Computed values

At the ωB97M-V/SMD//B3LYP-D4 level, the transition state in the aqueous oxidation of the Ge-H bond of GeH2(SiH3)-H (a cluster model of SiGe) by H2O2 with HF (3 further explicit waters, etchant at 1 mol/L, its parts already together, one-step oxidation; at this point: Ge-O forms, H-O forms, Ge-H breaks, O-O breaks and H transfer) (remark: probably too high, as this functional overestimates saddles with a long O-O bond) shows a Ge-H Wiberg bond order (bond to the leaving group) of 0.64, an intrinsic atomic orbital charge on the central Ge of 0.30 e, an intrinsic atomic orbital charge on the leaving H of 0.02 e and a Ge-O Wiberg bond order (forming bond) of 0.12.